non-crystalline GeSbTeSe (atomic ratio Ge:Sb:Te:Se = 24:28:23:25) by r2SCAN+rVV10 (remark: a learned potential made the glass) -> harmonic heat capacity (100 K) 0.191 J/(g K), harmonic heat capacity (150 K) 0.218 J/(g K), harmonic heat capacity (200 K) 0.230 J/(g K), harmonic heat capacity (250 K) 0.236 J/(g K), harmonic heat capacity (300 K) 0.239 J/(g K), harmonic heat capacity (400 K) 0.243 J/(g K)
amorphous As7Se65Te28 by r2SCAN+rVV10 (remark: a learned potential made the glass) -> mean Born charge (As) 1.87 e, mean Born charge (Se) -0.66 e, mean Born charge (Te) 1.03 e
non-crystalline InPTe (atomic ratio In:P:Te = 16:12:72) by r2SCAN+rVV10 (remark: a learned potential made the glass) -> mean Born charge (In) 2.87 e, mean Born charge (P) 0.01 e, mean Born charge (Te) -0.65 e
a-CoFeBC (atomic ratio Co:Fe:B:C = 37:30:28:5) by r2SCAN (remark: a learned potential made the glass; this method failed its lab check) -> vibrational thermal conductivity at 300 K 0.80 W/(m K)
amorphous Ca40Al38Si22 oxide by r2SCAN+rVV10 (remark: a learned potential made the glass) -> density 2.87 g/cm³
non-crystalline Sn–In–W–Zn–O (23.2 at.% Sn, 6.1 at.% In, 2.7 at.% W, 2 at.% Zn and 65.9 at.% O) by r2SCAN+rVV10 (remark: a learned potential made the glass) -> electronic dielectric constant 4.34, static dielectric constant 16.4
non-crystalline GeTeSe (atomic ratio Ge:Te:Se = 45:39:16) by r2SCAN+rVV10 (remark: a learned potential made the glass) -> harmonic heat capacity (100 K) 0.199 J/(g K), harmonic heat capacity (150 K) 0.229 J/(g K), harmonic heat capacity (200 K) 0.242 J/(g K), harmonic heat capacity (250 K) 0.249 J/(g K), harmonic heat capacity (300 K) 0.253 J/(g K), harmonic heat capacity (400 K) 0.257 J/(g K)
non-crystalline Al3NO3, Ti(Al), average over sites by r2SCAN (remark: the same calculation in HSE06 failed its lab check in oxides; a learned potential made the glass) -> transition level above valence band (+1/0) 2.26 eV, transition level above valence band (0/-1) 3.78 eV